First-principles data

Al2TlKF8 (Cmmm, orthorhombic) ((001) plane strained biaxially by +2%, remaining dimensions unchanged) was studied in revPBE, where its calculated lowest direct bandgap equals 6.104 eV. ordered PbZr0.5Ti0.5O3 (I4mm, tetragonal) was studied in PET-OMat-S (machine-learned potential), where its atomic volume equals 14.1 Å³/atom.